PBEsol run on α-cristobalite SiO₂(101) with a single-silanol density of 4.9 nm⁻², band of the O-H stretch of OH bonded to Hf (the 2nd highest in wavenumber of 3 such; one mode per cell) at the reacting site after the step O-Hf(NEtMe)(OH)2* + H2O → O-Hf(OH)3* + HNEtMe (earlier: Hf(NEtMe)4 binds at O-H and loses NEtMe as HNEtMe, then H2O replaces the grafted group's NEtMe with OH, releasing HNEtMe (twice)), 1.6 nm² cell (remark: the product may have lower forms) finished: average length of the bonds undergoing the stretching vibration = 0.969 Å
r2SCAN ΔSCF on r2SCAN+rVV10 geometries run on hydroxylated monoclinic HfO₂(001) surface (7.6 bridging OH/nm²), C atom (in C12H29N3Ta; bonded to 2 H, N and C; one of 4 alike) of the adsorbed product of the step O-H* + Ta(NtBu)(NEt2)3 → O-Ta(NtBu)(NEt2)2* + HNEt2, coverage 0.95 per nm² (remark: not checked against measurements; the product may have lower forms) finished: core-level C 1s binding-energy shift (relative to C bonded to 2 H, N and C in gaseous Ta(NtBu)(NEt2)3, a mean over 6 such atoms) = -0.49 eV, initial-state part of the C 1s shift (relative to C bonded to 2 H, N and C in gaseous Ta(NtBu)(NEt2)3, a mean over 6 such atoms) = 0.33 eV, final-state (screening) part of the C 1s shift (relative to C bonded to 2 H, N and C in gaseous Ta(NtBu)(NEt2)3, a mean over 6 such atoms) = -0.82 eV